a free-standing (100) film of 6 cation layers cut from polar orthorhombic (Pca21) HfO2, polar axis c, with 2 × (O replaced by 2 F) on each face per 25 Å² cell by r2SCAN+rVV10 (remark: not checked against measurements; the k-mesh can miss a band edge) -> average ionization potential of the two surfaces 9.57 eV, Eea averaged over the two sides 4.48 eV, theoretical band gap (counting any surface states) 5.09 eV
slab model of the monoclinic Hf₀.₅Zr₀.₅O₂ (001) surface (P21/c, free-standing, 5 cation layers), Hf and Zr in alternate planes, bare by HSE06 on r2SCAN+rVV10 geometries (remark: not checked against measurements; the k-mesh can miss a band edge) -> IP (surface with the higher vacuum level) 8.03 eV, depth of the valence band maximum below the lower of the two surface vacuum levels 7.98 eV, E_vac − E_CBM at the surface with the higher vacuum level 3.02 eV, electron affinity Eea of the termination with the lower vacuum energy 2.96 eV, theoretical band gap (counting any surface states) 5.01 eV
substrate-free ZrO₂ film 8 cation layers thick, cut parallel to the (112) plane of the tetragonal P42/nmc crystal, indexed on a 3.6 × 3.6 × 5.2 Å cell, with 1 × (O replaced by NH) on each face per 37 Å² cell by one-shot HSE06 on r2SCAN+rVV10 orbitals and geometries (remark: this method missed its lab check; it may have no barrier to the lower form; sensitive to the arrangement of H; only metastable; the k-mesh can miss a band edge) -> ionization energy (IE) from the bulk VBM to the mean vacuum level of the two faces 7.87 eV